According to r2SCAN+rVV10, an m-ZrO2 (-111) slab in vacuum (P21/c, 6 cation layers) (1 substitutional Zn (surface-layer Zr site) and 1 V_O per 44 Å² supercell, clean slab) (remark: not checked against measurements) has an average effective coordination number of Zn of 3.5, an average bond length around zinc of 1.990 Å, an average q_Bader(Zn) of 1.33 e, a min. V_O–Zn spacing of 2.44 Å and an average change in bond vectors far from the dopants of 0.02 Å.
According to r2SCAN+rVV10, a Pca2_1 Hf0.5Zr0.5O2 (100) slab in vacuum (6 cation layers) (polar axis c, alternating Hf and Zr cation planes, 1×2 surface supercell, unpassivated, 1 Zn_Hf + 1 V_O per 51 Å² cell, dopants in the middle layers) (remark: not checked against measurements; the doped film is only metastable) has an average effective coordination number of Zn of 3.7, an average bond length around zinc of 1.947 Å, an average q_Bader(Zn) of 1.32 e, a min. V_O–Zn spacing of 2.38 Å and an average change in bond vectors far from the dopants of 0.13 Å.